Computed values

crystal; space group; method; theoretical band gap [eV]
Sc12Cu5Sn; Immm; r²SCAN; 0.0